Compound	Space group	System	Functional	Result
hexagonal Hf<sub>2</sub>S (dihafnium sulfide)	P6<sub>3</sub>/mmc	Y<sub>Hf</sub>, substituted fraction x = 1/16	LDA	DOS within ~0.4 eV of E<sub>F</sub> 0.434 states/eV per atom
tetragonal Pd<sub>5</sub>ZnBi	P4/mmm	Sb<sub>Bi</sub>, substituted fraction x = 1/4	vdW-DF-C09	DOS within ~0.4 eV of E<sub>F</sub> 0.540 states/eV per atom
monoclinic Sc<sub>2</sub>CrC<sub>2</sub>	C2/m	Co<sub>Cr</sub>, substituted fraction x = 1/6	r²SCAN-L	DOS within ~0.4 eV of E<sub>F</sub> 0.600 states/eV per atom
tetragonal Mg<sub>8</sub>Bi	I4/mmm	-	optB86b-vdW	DOS within ~0.4 eV of E<sub>F</sub> 0.404 states/eV per atom
tetragonal Pd<sub>3</sub>Te<sub>4</sub>	I4<sub>1</sub>/amd	Pt<sub>Pd</sub> (4-fold site), substituted fraction x = 1/12	TM	DOS within ~0.4 eV of E<sub>F</sub> 0.562 states/eV per atom
rhombohedral Ta<sub>5</sub>Ga<sub>2</sub>C<sub>3</sub>	R-3m	-	r²SCAN	DOS within ~0.4 eV of E<sub>F</sub> 0.256 states/eV per atom
A15 V<sub>3</sub>Ge	-	Pb<sub>V</sub>, substituted fraction x = 1/24	r²SCAN+SOC	DOS within ~0.4 eV of E<sub>F</sub> 0.853 states/eV per atom
tetragonal Au<sub>12</sub>CuIn<sub>3</sub>	P4/mmm	Pb<sub>In</sub> (site 1 of 2), substituted fraction x = 1/6	OFR2	DOS within ~0.4 eV of E<sub>F</sub> 0.333 states/eV per atom
delta-AuSn	-	Fe<sub>Au</sub>, substituted fraction x = 1/16	LDA	DOS within ~0.4 eV of E<sub>F</sub> 0.408 states/eV per atom; spin polarization near the Fermi level -19.79 %; cell spin magnetic moment 2.397 Bohr magnetons; maximum local spin moment 2.407 Bohr magnetons
delafossite PdCoO<sub>2</sub>	R-3m	Hf<sub>Co</sub>, substituted fraction x = 1/7	r²SCAN+rVV10	DOS within ~0.4 eV of E<sub>F</sub> 0.314 states/eV per atom
tetragonal Rh<sub>3</sub>In	I4/mmm	Tl<sub>In</sub>, substituted fraction x = 1/8	HSE06	DOS within ~0.4 eV of E<sub>F</sub> 0.561 states/eV per atom
ZrTaS2Te2	P3m1	-	HSE06+D3(BJ)	DOS within ~0.4 eV of E<sub>F</sub> 0.386 states/eV per atom